First-principles data

HSE06@PBE gives N substituting for C in Si2CO6 (C2) (1 in 6) a calculated E_LUMO − E_HOMO of 2.787 eV, a net μ_spin per cell of 1 μB and a largest atomic spin magnetic moment of 0.184 μB.
LDA predicts that the point defect Al_Cd (site 2 of 2) in Cd₂MgO₆Zn₃ (No. 156) (1 of 6 replaced) has a calculated E_LUMO − E_HOMO of 0.000 eV.
r2SCAN predicts that the neutral point defect V_Te (site 2 of 2) in ordered MgSe₀.₄Te₀.₆ (No. 12) (40-atom simulation cell) has a calculated E_LUMO − E_HOMO of 0.000 eV.
PBEsol predicts that In5GaAs3Sb3 (Pm) has a calculated E_LUMO − E_HOMO of 0.000 eV.